First-principles data

* polar Pca2₁ Hf0.5Zr0.5O2 with cation-site La and anion-site H fractions of 6.25% and 3.12% respectively, no applied stress, one quasirandom Hf15Zr15La2O62H2 supercell, single-domain homogeneous reversal, Pbcm-mediated, O crossing from one side of the cation planes to the other: r2SCAN (remark: the same calculation in r2SCAN+rVV10 missed its lab check; real films switch at far lower fields) ideal coercive field from the steepest point of the switching energy profile, forward 16.1 MV/cm, homogeneous-switching coercive field from the path's steepest slope, backward 15.9 MV/cm
* polar orthorhombic (Pca21) ZrO2 with uncompensated vacancies on 3.12% of the O sites, (111) film at 0% biaxial strain, Zr32O62 cell, uniform polarization reversal through the tetragonal structure: PBEsol (remark: the same calculation in r2SCAN+rVV10 missed its lab check; real films switch at far lower fields) ideal coercive field from the steepest point of the switching energy profile, forward 11.4 MV/cm, homogeneous-switching coercive field from the path's steepest slope, backward 11.4 MV/cm
* Pca2₁ Hf0.5Zr0.5O2 with 6.25% Mg on cation sites, compensated by vacancies on 3.12% of O sites, (001) epitaxial film, biaxial strain of -2%, alloy modelled by one Hf15Zr15Mg2O62 SQS, spatially uniform switching by oxygen transit through the metal planes, via Pbcm: LDA (remark: the same calculation in r2SCAN+rVV10 missed its lab check; real films switch at far lower fields) ideal coercive field from the steepest point of the switching energy profile, forward 24.5 MV/cm, homogeneous-switching coercive field from the path's steepest slope, backward 14.4 MV/cm
* polar orthorhombic (Pca21) HfO2 with Mg on 3.12% of the cation sites, compensating vacancies on 1.56% of the O sites and uncompensated vacancies on 1.56% of the O sites, stress-free, one quasi-random Hf31MgO62 cell, uniform polarization reversal with the polar and spacer layers swapping roles: r2SCAN (remark: the same calculation in r2SCAN+rVV10 missed its lab check; real films switch at far lower fields) ideal coercive field from the steepest point of the switching energy profile, forward 16.4 MV/cm, homogeneous-switching coercive field from the path's steepest slope, backward 11.5 MV/cm
* Pca2₁ ZrO2 with 6.25% Ba on cation sites, compensated by vacancies on 3.12% of O sites, (111) epitaxial film, biaxial strain of 0%, alloy modelled by one Zr30Ba2O62 SQS, spatially uniform switching by oxygen transit through the metal planes, via Pbcm: PBEsol (remark: the same calculation in r2SCAN+rVV10 missed its lab check; real films switch at far lower fields) ideal coercive field from the steepest point of the switching energy profile, forward 16.5 MV/cm, homogeneous-switching coercive field from the path's steepest slope, backward 14.6 MV/cm
* polar Pca2₁ HfO2 with cation-site fractions of 3.12% Al and 3.12% V, cell relaxed to zero stress, single Hf30AlVO64 SQS, all units switched together via the tetragonal structure: PBEsol (remark: the same calculation in r2SCAN+rVV10 missed its lab check; the tetragonal structure is distorted; real films switch at far lower fields) ideal coercive field from the steepest point of the switching energy profile, forward 13.0 MV/cm, homogeneous-switching coercive field from the path's steepest slope, backward 14.2 MV/cm
* Pca2₁ HfO2 with 6.25% La on cation sites, compensated by vacancies on 1.56% of O sites, (111) film, -3% biaxial strain, Hf30La2O63 SQS cell, homogeneous polarization switching with polar and spacer layers interchanged: r2SCAN (remark: the same calculation in r2SCAN+rVV10 missed its lab check; real films switch at far lower fields) ideal coercive field from the steepest point of the switching energy profile, forward 8.5 MV/cm, homogeneous-switching coercive field from the path's steepest slope, backward 6.6 MV/cm
* polar orthorhombic (Pca21) Hf0.5Zr0.5O2 with Ti on 12.5% of the cation sites, biaxially strained (-2%) (001) film, single Hf14Zr14Ti4O64 SQS, coherent polarization reversal through the tetragonal structure: LDA (remark: the same calculation in r2SCAN+rVV10 missed its lab check; real films switch at far lower fields) ideal coercive field from the steepest point of the switching energy profile, forward 16.0 MV/cm, homogeneous-switching coercive field from the path's steepest slope, backward 15.4 MV/cm
* Pca2₁ Hf0.5Zr0.5O2 with 12.5% Gd on cation sites, compensated by vacancies on 3.12% of O sites, (001) epitaxial film, biaxial strain of 0%, alloy modelled by one Hf14Zr14Gd4O62 SQS, spatially uniform switching by oxygen transit through the metal planes, via Pbcm: r2SCAN (remark: the same calculation in r2SCAN+rVV10 missed its lab check; real films switch at far lower fields) ideal coercive field from the steepest point of the switching energy profile, forward 20.5 MV/cm, homogeneous-switching coercive field from the path's steepest slope, backward 30.4 MV/cm
* polar orthorhombic (Pca21) ZrO2 with In on 6.25% of the cation sites and compensating vacancies on 1.56% of the O sites, (001) film at +2% biaxial strain, one quasi-random Zr30In2O63 cell, uniform polarization reversal with oxygen crossing the cation planes, through Pbcm: r2SCAN (remark: the same calculation in r2SCAN+rVV10 missed its lab check; real films switch at far lower fields) ideal coercive field from the steepest point of the switching energy profile, forward 17.0 MV/cm, homogeneous-switching coercive field from the path's steepest slope, backward 14.8 MV/cm
* (Zn, Ge)-codoped w-GaN with Zn on 25% and Ge on 25% of cation sites, stress-free, single Ga24Zn12Ge12N48 special quasirandom structure, collective polarization reversal through the hexagonal-BN-like intermediate: r²SCAN+rVV10 (remark: this method missed its lab check; real films switch at far lower fields) ideal coercive field from the steepest point of the switching energy profile, forward 40.7 MV/cm, homogeneous-switching coercive field from the path's steepest slope, backward 39.7 MV/cm
* (In, Y)-codoped w-AlN with In on 12.5% and Y on 12.5% of cation sites, stress-free, single Al36In6Y6N48 special quasirandom structure, collective polarization reversal through the hexagonal-BN-like intermediate: r²SCAN+rVV10 (remark: this method missed its lab check; real films switch at far lower fields) ideal coercive field from the steepest point of the switching energy profile, forward 29.3 MV/cm, homogeneous-switching coercive field from the path's steepest slope, backward 29.1 MV/cm
* Pca2₁ Hf0.5Zr0.5O2 with 6.25% Er on cation sites, compensated by vacancies on 1.56% of O sites, biaxially strained (-2%) (001) film, single Hf15Zr15Er2O63 SQS, coherent polarization reversal through the tetragonal structure: PBEsol (remark: the same calculation in r2SCAN+rVV10 missed its lab check; real films switch at far lower fields) ideal coercive field from the steepest point of the switching energy profile, forward 9.8 MV/cm, homogeneous-switching coercive field from the path's steepest slope, backward 7.4 MV/cm
* polar orthorhombic (Pca21) ZrO2 with Ce on 12.5% of the cation sites, (001) film at +2% biaxial strain, one quasi-random Zr28Ce4O64 cell, uniform polarization reversal with the polar and spacer layers swapping roles: r²SCAN+rVV10 (remark: this method missed its lab check; the path passes a structure below both polar states; real films switch at far lower fields) ideal coercive field from the steepest point of the switching energy profile, forward 16.4 MV/cm, homogeneous-switching coercive field from the path's steepest slope, backward 18.3 MV/cm
* polar orthorhombic (Pca21) ZrO2 with Ce on 6.25% of the cation sites, (001) film, +3% biaxial strain, Zr30Ce2O64 SQS cell, homogeneous polarization switching with polar and spacer layers interchanged: LDA (remark: the same calculation in r2SCAN+rVV10 missed its lab check; real films switch at far lower fields) ideal coercive field from the steepest point of the switching energy profile, forward 26.5 MV/cm, homogeneous-switching coercive field from the path's steepest slope, backward 25.6 MV/cm
* polar orthorhombic (Pca21) Hf0.5Zr0.5O2 with Zn on 3.12% of the cation sites and W on 3.12% of the cation sites, stress-free, one quasi-random Hf15Zr15ZnWO64 cell, uniform polarization reversal with the polar and spacer layers swapping roles: PBEsol (remark: the same calculation in r2SCAN+rVV10 missed its lab check; another path to the same state is lower; real films switch at far lower fields) ideal coercive field from the steepest point of the switching energy profile, forward 12.4 MV/cm, homogeneous-switching coercive field from the path's steepest slope, backward 12.7 MV/cm